Calculated properties

r2SCAN meta-GGA gives Y8Si11 (Imm2) a calculated Eg of 0.00 eV. r2SCAN+rVV10 predicts that K3LuP2 (Ibam) has a Vzz(Lu) of -14.8 ×10²¹ V/m², a (Vxx − Vyy)/Vzz at the Lu site of 0.18, an abs(CQ) for Lu of 1253 MHz, a highest ν_NQR(Lu) of 268 MHz, a Vzz(P) of 2.24 ×10²¹ V/m² and a (Vxx − Vyy)/Vzz at the P site of 0.04. r2SCAN+rVV10 predicts that BaGa2GeS6 (C2/c) has a distance to the convex hull of 94 meV atom⁻¹, an atomisation energy per atom of 4.11 eV per atom and a density ρ of 3.53 g/cc. When BaGa2GeS6 (trigonal, R3) is measured, the density is 3.902 g/cm³ (X-ray density). HSE06 hybrid DFT predicts that K3O9ScU2 (P-3m1) has a calculated Eg of 3.64 eV. r2SCAN meta-GGA predicts that WIr5Al4 (P4/mmm) has an average volume per atom of 13.7 Å^3/atom. r2SCAN meta-GGA predicts that La3Rh2Al4 (C2/m) has a hyperbolic bandwidth of 0.00 eV and an interband ε2 averaged over 800–2500 nm of 40. r2SCAN meta-GGA predicts that ZnNbF6 (P-1) has a me* of 8.00 m_e. r2SCAN+rVV10 predicts that IrLaSb (I41md) has an average QTAIM charge of La of 1.62 e, an average QTAIM charge of Ir of -1.30 e and an average QTAIM charge of Sb of -0.32 e.